DFT results

| formula | space group | system | method | remark | result |
|---|---|---|---|---|---|
| Ba<sub>2</sub>HgGe | No. 225 | - | DFT (r2SCAN) | - | volume 34 Å³/atom |
| CsLiGa2S2Cl4 | P1 | (1-20) surface | DFT (r2SCAN) | perhaps lowered by a distortion | surface energy 0.2 J/m2 |
| CdI | No. 166 | (0001) surface plane | r2SCAN+rVV10 | - | ionization energy 6.0 eV |
| Y<sub>5</sub>N<sub>3</sub>F<sub>4</sub> | No. 166 | - | r2SCAN+D4 | - | density 5.56 g/cm³; energy above competing phases 50 meV/atom; states at Fermi level 0.18 per eV per atom |
| Sc<sub>3</sub>MoN<sub>4</sub> | No. 13 | gap: HSE06, wavelength: 589, thickness: 500 | an independent-particle absorption spectrum (r2SCAN, shifted to HSE06's gap) | - | calculated height of the onset of absorption above the band gap 0.44 eV; refractive index at 589 nm 5.22; birefringence at 589 nm 2.120 |
| ordered Zr<sub>0.75</sub>Ti<sub>0.25</sub>O<sub>2</sub> | No. 121 | - | hybrid DFT (HSE06) | without LO-TO splitting | highest zone-center phonon frequency 764 cm-1 |
| Dy<sub>3</sub>Ga<sub>2</sub>Sn<sub>3</sub> | No. 189 | - | DFT (r2SCAN) | - | density 8.38 g/cm³; states at Fermi level 0.32 per eV per atom |
| ordered Hf<sub>0.5</sub>Ti<sub>0.5</sub>O<sub>2</sub> | No. 30 | - | DFT (r2SCAN) | - | net magnetic moment 0.0 μB/atom |